| Crystal | Space group | Method | Principal component of the electric field gradient at the iridium site [×10²¹ V/m²] | EFG asymmetry (Ir) |
|---|---|---|---|---|
| VRh2Ir | Ama2 | r2SCAN meta-GGA | -8.71 | 0.56 |
| Mg4Ir | I4/m | r2SCAN meta-GGA | 4.54 | 0.00 |